First-principles data

Task: estimate the DFT (PBEsol) result for Zr3Ru3Ge2Si (space group P-62m).
Answer: formation energy -0.92 eV per atom

Task: estimate the HSE06 hybrid DFT result for ordered In0.75Ga0.25P0.5Sb0.5 (space group Amm2, #38).
Answer: formation energy -0.22 eV per atom

Q: What does MS2 give for ordered Al2Sn0.5Si0.5Te (space group I-4, #82) (remark: doubtful: it includes the strain energy of another functional's geometry)?
A: The formation energy is -0.17 eV per atom.

Q: What does optB88-vdW give for PtTe (space group P4_2/mmc, #131) (remark: doubtful: it includes the strain energy of another functional's geometry)?
A: The formation energy is -0.02 eV per atom.

Q: What does vdW-DF give for AuAg2RbSe2 (space group C2/m, #12) (remark: doubtful: it relaxed to a cell whose proportions differ from the given one's by over 8%)?
A: The formation energy is -0.47 eV per atom.

Task: estimate the r2SCAN meta-GGA result for CuBSe2 (space group Pna21).
Answer: formation energy -0.19 eV per atom

Q: What does PET-MAD-S 1.6 (machine-learned potential) give for radium telluride (space group Fm-3m, #225)?
A: The formation energy is -1.85 eV per atom.

Q: What does DFT (PBEsol) give for Ga5AlP4As2 (space group Pm)?
A: The formation energy is -0.39 eV per atom.

Task: estimate the optB86b-vdW result for Zr2Mg3 (space group R-3m, #166) (remark: doubtful: it includes the strain energy of another functional's geometry).
Answer: formation energy 0.04 eV per atom

Q: What does DFT (PBEsol) give for ordered AgCl0.5I0.25Br0.25 (space group I-4, #82)?
A: The formation energy is -0.38 eV per atom.

Q: What does PET-MAD-S 1.6 (machine-learned potential) give for ordered Cd0.5Hg1.5GeTe4 (space group C2, #5)?
A: The formation energy is -0.19 eV per atom.

Q: What does MACE-MPA-0 (machine-learned potential) give for cotunnite HfO2 (space group Pnma)?
A: The formation energy is -3.60 eV per atom.
As measured, HfO2 (monoclinic, P21/c) has a formation enthalpy of -1144.7 kJ/mol (298 K).